formula, system, theory, remark, interatomic distance from In averaged over its first nearest neighbors (1NN) [Å], shortest distance from In to an atom in its first coordination shell [Å], maximum nearest-neighbour distance of In [Å], In displacement from the substitutional site [Å], mean nearest-neighbour distance at the substitution site in the pristine host [Å]
"heavily indium-doped ZnO (P63mc, 6.25% of the zinc replaced, 2.6×10²¹ dopant atoms/cm³)", "periodic impurity array (q = 0), undoped r2SCAN latt. params., site sym. 3m", r²SCAN, not checked against measurements, 2.070, 2.065, 2.083, 0.00, 1.973